amorphous Ga-Zn-O with Ga:Zn = 2:1, O atom (bonded to 2 Ga and 1 Zn; 2.61 Å from the defect) at interstitial H (charge -1; as H on metal; nearest metals Ga at 1.6 Å, Zn at 2.1 Å, Ga at 2.3 Å, Ga at 2.9 Å and Ga at 3.1 Å); r²SCAN (remark: such values missed their lab check; a learned potential made the glass; usually not the lowest form at this charge; includes a lasting rearrangement of the glass); ¹⁷O quadrupolar coupling constant C_Q: 2.94 MHz; quadrupolar asymmetry: 0.66
amorphous In-Zn oxide (In:Zn = 1:3), O atom (bonded to 2 In and 2 Zn; 3.40 Å from the defect) at an O vacancy holding two H (charge 0; as two H on metals; the missing O was bonded to 3 In and 1 Zn; nearest metals In at 1.7 Å, Zn at 2.3 Å, In at 2.4 Å, In at 2.7 Å and In at 3.6 Å); HSE06 on r2SCAN geometries (remark: such values missed their lab check; a learned potential made the glass); ¹⁷O quadrupolar coupling constant C_Q: 2.85 MHz
amorphous In-Zn oxide (In:Zn = 2:1), O atom (bonded to 3 In; 2.98 Å from the defect) at interstitial H (charge -1; as H on metal; nearest metals Zn at 1.7 Å, In at 2.0 Å, Zn at 2.5 Å, In at 3.1 Å and In at 3.3 Å); r²SCAN (remark: such values missed their lab check; a learned potential made the glass; usually not the lowest form at this charge; includes a lasting rearrangement of the glass); ¹⁷O quadrupolar coupling constant C_Q: 3.59 MHz; quadrupolar asymmetry: 0.34
amorphous In-Ga-Zn oxide (In:Ga:Zn = 10:1:1), O atom (bonded to 3 In; 3.70 Å from the defect) at an O vacancy holding one H (charge +1; as H on metal; the missing O was bonded to 4 In; nearest metals In at 2.0 Å, In at 2.5 Å, In at 2.6 Å, In at 3.4 Å and In at 4.2 Å); LAK on r2SCAN geometries (remark: such values missed their lab check; a learned potential made the glass); ¹⁷O quadrupolar coupling constant C_Q: 3.04 MHz
amorphous In-Ga-O with In:Ga = 1:1, O atom (bonded to 3 In at 2.05 to 2.08 Å), melt-quench model no. 5, without defects; LAK on r2SCAN geometries (remark: such values missed their lab check; a learned potential made the glass); ¹⁷O quadrupolar coupling constant C_Q: 5.26 MHz
amorphous In-Ga-O with In:Ga = 1:5, O atom (bonded to 1 In and 2 Ga; 2.92 Å from the defect) at an O vacancy with one H 4.1 Å away (charge +1; as H on metal; the missing O was bonded to 3 Ga; the metals nearest to the vacant site are Ga at 2.2 Å, Ga at 2.6 Å, Ga at 2.9 Å, Ga at 3.1 Å and Ga at 3.1 Å); HSE06 on r2SCAN geometries (remark: such values missed their lab check; a learned potential made the glass); ¹⁷O quadrupolar coupling constant C_Q: 5.78 MHz
amorphous 2:3:1 indium-gallium-zinc oxide, O atom (bonded to 2 Ga and 1 Zn at 1.82 to 1.98 Å), melt-quench model no. 4, without defects; LAK on r2SCAN geometries (remark: such values missed their lab check; a learned potential made the glass); ¹⁷O quadrupolar coupling constant C_Q: 3.68 MHz
amorphous 3:2:1 indium-gallium-zinc oxide, O atom (bonded to 2 In and 1 Zn; 3.01 Å from the defect) at an O vacancy (charge 0; the missing O was bonded to 3 In; nearest metals In at 1.9 Å, In at 1.9 Å, In at 2.5 Å, In at 3.0 Å and Ga at 3.4 Å); r²SCAN (remark: such values missed their lab check; a learned potential made the glass); ¹⁷O quadrupolar coupling constant C_Q: 4.39 MHz; quadrupolar asymmetry: 0.32
amorphous Ga-Zn oxide (Ga:Zn = 1:2), O atom (bonded to 2 Ga and 1 Zn at 1.84 to 2.02 Å), defect-free, quenched sample 6; r2SCAN with semicore states (remark: such values missed their lab check; a learned potential made the glass); ¹⁷O quadrupolar coupling constant C_Q: 4.34 MHz
amorphous Ga-Zn oxide (Ga:Zn = 5:1), O atom (bonded to 2 Ga and 1 Zn; 3.04 Å from the defect) (the lower in coupling of 2 such) at an O vacancy with one H 2.9 Å away (charge -1; as H on metal; the missing O was bonded to 3 Ga; the metals nearest to the vacant site are Ga at 1.5 Å, Ga at 1.6 Å, Ga at 2.1 Å, Ga at 3.1 Å and Ga at 3.5 Å); r²SCAN (remark: such values missed their lab check; a learned potential made the glass; metals trap two of the electrons); ¹⁷O quadrupolar coupling constant C_Q: 5.54 MHz; quadrupolar asymmetry: 0.57
amorphous In-Zn-O with In:Zn = 1:1, O atom (bonded to 4 In; 2.86 Å from the defect) at an O vacancy holding two H (charge 0; as two H on metals; the missing O was bonded to 3 In and 1 Zn; nearest metals Zn at 1.9 Å, In at 2.1 Å, In at 2.2 Å, In at 2.8 Å and In at 3.0 Å); HSE06 on r2SCAN geometries (remark: such values missed their lab check; a learned potential made the glass); ¹⁷O quadrupolar coupling constant C_Q: -1.48 MHz
amorphous Ga-Zn oxide (Ga:Zn = 1:5), O atom (bonded to 1 Ga and 3 Zn; 3.32 Å from the defect) at an O vacancy (charge +2; the missing O was bonded to 1 Ga and 2 Zn; nearest metals Zn at 2.0 Å, Zn at 2.7 Å, Ga at 2.7 Å, Zn at 2.8 Å and Zn at 3.0 Å); HSE06 on r2SCAN geometries (remark: such values missed their lab check; a learned potential made the glass; includes a lasting rearrangement of the glass); ¹⁷O quadrupolar coupling constant C_Q: 3.41 MHz
amorphous In-Zn-O with In:Zn = 5:1, O atom (bonded to 3 In and 1 Zn; 3.66 Å from the defect) at an O vacancy holding one H (charge +1; as H on metal; the missing O was bonded to 2 In and 2 Zn; nearest metals Zn at 1.9 Å, In at 2.2 Å, In at 2.3 Å, Zn at 2.7 Å and In at 3.8 Å); HSE06 on r2SCAN geometries (remark: such values missed their lab check; a learned potential made the glass); ¹⁷O quadrupolar coupling constant C_Q: 1.58 MHz
amorphous Ga-Zn-O with Ga:Zn = 1:1, O atom (bonded to 2 Ga and 2 Zn; to 2 Ga and 1 Zn without the defect; 3.15 Å from the defect) at an O vacancy holding two H (charge +2; as one H on metal and a hydroxyl; the missing O was bonded to 2 Ga and 1 Zn; nearest metals Ga at 1.9 Å, Ga at 1.9 Å, Ga at 3.5 Å, Zn at 3.8 Å and Ga at 3.8 Å); HSE06 on r2SCAN geometries (remark: such values missed their lab check; a learned potential made the glass; includes a lasting rearrangement of the glass); ¹⁷O quadrupolar coupling constant C_Q: 4.71 MHz
amorphous 2:1:2 indium-gallium-zinc oxide, O atom (bonded to 2 In, 1 Ga and 1 Zn; 3.61 Å from the defect) at interstitial H (charge -1; as a hydroxyl; nearest metals Zn at 2.3 Å, Zn at 2.4 Å, In at 2.4 Å, Zn at 2.5 Å and Ga at 3.3 Å); r²SCAN (remark: such values missed their lab check; a learned potential made the glass; it may ionize in a larger cell; metals trap two of the electrons, and in HSE06 such forms are almost never as stable as charge +1); ¹⁷O quadrupolar coupling constant C_Q: 3.31 MHz; quadrupolar asymmetry: 0.58
amorphous In-Ga-Zn oxide (In:Ga:Zn = 1:4:1), O atom (bonded to 1 In and 2 Ga; 3.86 Å from the defect) at an O vacancy (charge +2; the missing O was bonded to 3 Ga; nearest metals Ga at 2.4 Å, Ga at 2.8 Å, Ga at 2.9 Å, Ga at 3.2 Å and Ga at 3.3 Å); LAK on r2SCAN geometries (remark: such values missed their lab check; a learned potential made the glass; includes a lasting rearrangement of the glass); ¹⁷O quadrupolar coupling constant C_Q: 3.09 MHz
amorphous 5:1:3 indium-gallium-zinc oxide, O atom (of a hydroxyl; neighbours In at 2.19 Å (which has 6 O), In at 2.32 Å (5 O), In at 2.41 Å (6 O); H at 0.985 Å; 0.98 Å from the defect) at two interstitial H from a split H2 (charge 0; as one H on metal and a hydroxyl; the metals nearest to either H are Zn at 1.7 Å, Zn at 2.0 Å, In at 2.5 Å, In at 2.6 Å and In at 2.6 Å); HSE06 on r2SCAN geometries (remark: such values missed their lab check; a learned potential made the glass); ¹⁷O quadrupolar coupling constant C_Q: -4.81 MHz; quadrupolar asymmetry: 0.41
amorphous 1:3:6 indium-gallium-zinc oxide, O atom (bonded to 2 In and 2 Zn; 3.70 Å from the defect) at an O vacancy holding one H (charge -1; as H on metal; the missing O was bonded to 1 In, 1 Ga and 2 Zn; nearest metals Zn at 1.5 Å, Ga at 1.7 Å, Zn at 2.0 Å, In at 2.6 Å and Ga at 3.5 Å); r²SCAN (remark: such values missed their lab check; a learned potential made the glass; metals trap two of the electrons, and in HSE06 such forms are almost never as stable as charge +1); ¹⁷O quadrupolar coupling constant C_Q: -2.25 MHz; quadrupolar asymmetry: 0.79
amorphous 3:1:1 indium-gallium-zinc oxide, O atom (neighbours Ga at 1.88 Å (which has 5 O), Zn at 1.95 Å (4 O), In at 2.11 Å (6 O); 2.21 Å from the defect) at an O vacancy (charge +2; the missing O was bonded to 1 In and 2 Ga; nearest metals Ga at 2.1 Å, Ga at 2.2 Å, In at 2.8 Å, In at 3.4 Å and In at 3.5 Å); LAK on r2SCAN geometries (remark: such values missed their lab check; a learned potential made the glass); ¹⁷O quadrupolar coupling constant C_Q: -2.97 MHz; quadrupolar asymmetry: 0.68
amorphous 2:1:3 indium-gallium-zinc oxide, O atom (bonded to 2 Ga and 1 Zn; 3.57 Å from the defect) at interstitial H (charge -1; as a hydroxyl; nearest metals Zn at 2.4 Å, Ga at 2.5 Å, Ga at 2.5 Å, Ga at 2.6 Å and Zn at 3.3 Å); LAK on r2SCAN geometries (remark: such values missed their lab check; a learned potential made the glass; metals trap two of the electrons, and in HSE06 such forms are almost never as stable as charge +1; includes a lasting rearrangement of the glass); ¹⁷O quadrupolar coupling constant C_Q: 4.21 MHz
amorphous In-Zn oxide (In:Zn = 1:5), O atom (bonded to 1 In and 2 Zn; 1.84 Å from the defect) at interstitial H (charge +1; as a hydroxyl; nearest metals Zn at 2.4 Å, Zn at 2.6 Å, Zn at 2.6 Å, Zn at 2.8 Å and Zn at 2.9 Å); HSE06 on r2SCAN geometries (remark: such values missed their lab check; a learned potential made the glass; includes a lasting rearrangement of the glass; the sign means little, as η is near 1); ¹⁷O quadrupolar coupling constant C_Q: -3.41 MHz
amorphous 1:3:2 indium-gallium-zinc oxide, O atom (bonded to 2 Ga and 1 Zn at 1.87 to 1.96 Å), melt-quench model no. 6, without defects; r2SCAN with semicore states (remark: such values missed their lab check; a learned potential made the glass); ¹⁷O quadrupolar coupling constant C_Q: 4.47 MHz
a-InGaZnO4, O atom (bonded to 2 In and 1 Zn; 3.38 Å from the defect) at an O vacancy holding one H (charge -1; as H on metal; the missing O was bonded to 1 In, 1 Ga and 1 Zn; nearest metals Zn at 1.7 Å, In at 1.9 Å, Ga at 2.3 Å, Ga at 2.6 Å and Ga at 3.1 Å); LAK on r2SCAN geometries (remark: such values missed their lab check; a learned potential made the glass; it may ionize in a larger cell; metals trap two of the electrons, and in HSE06 such forms are almost never as stable as charge +1); ¹⁷O quadrupolar coupling constant C_Q: 4.80 MHz
amorphous 2:1:1 indium-gallium-zinc oxide, O atom (bonded to 3 In and 1 Zn at 2.04 to 2.26 Å), melt-quench model no. 8, without defects; r2SCAN with semicore states (remark: such values missed their lab check; a learned potential made the glass); ¹⁷O quadrupolar coupling constant C_Q: -3.53 MHz
amorphous In-Ga-O with In:Ga = 1:2, O atom (bonded to 2 In and 2 Ga; 3.02 Å from the defect) at an O vacancy holding one H (charge +1; as H on metal; the missing O was bonded to 1 In and 2 Ga; nearest metals Ga at 1.7 Å, In at 2.0 Å, Ga at 2.6 Å, Ga at 3.3 Å and In at 3.4 Å); LAK on r2SCAN geometries (remark: such values missed their lab check; a learned potential made the glass); ¹⁷O quadrupolar coupling constant C_Q: 1.33 MHz
a-In2O3, O atom (bonded to 4 In; 2.94 Å from the defect) at an O vacancy holding one H (charge +1; as H on metal; the missing O was bonded to 4 In; nearest metals In at 1.9 Å, In at 2.2 Å, In at 2.2 Å, In at 2.7 Å and In at 3.4 Å); LAK on r2SCAN geometries (remark: such values missed their lab check; a learned potential made the glass); ¹⁷O quadrupolar coupling constant C_Q: -1.12 MHz
amorphous Ga2O3, O atom (bonded to 3 Ga; to 4 Ga without the defect; 3.41 Å from the defect) at interstitial H (charge -1; as a hydroxyl; nearest metals Ga at 2.5 Å, Ga at 2.5 Å, Ga at 2.7 Å, Ga at 2.9 Å and Ga at 3.1 Å); HSE06 on r2SCAN geometries (remark: such values missed their lab check; a learned potential made the glass; metals trap two of the electrons); ¹⁷O quadrupolar coupling constant C_Q: 5.80 MHz
amorphous 4:1:1 indium-gallium-zinc oxide, O atom (bonded to 3 In and 1 Ga at 1.92 to 2.34 Å), melt-quench model no. 6, without defects; LAK on r2SCAN geometries (remark: such values missed their lab check; a learned potential made the glass; the sign means little, as η is near 1); ¹⁷O quadrupolar coupling constant C_Q: -1.72 MHz
amorphous In-Ga-O with In:Ga = 3:1, O atom (bonded to 2 In and 2 Ga at 1.96 to 2.20 Å), melt-quench model no. 8, without defects; r2SCAN with semicore states (remark: such values missed their lab check; a learned potential made the glass); ¹⁷O quadrupolar coupling constant C_Q: 2.74 MHz